Mn₃ReAl₂ (Amm2); SOGGA; volume 12.0 Å3/atom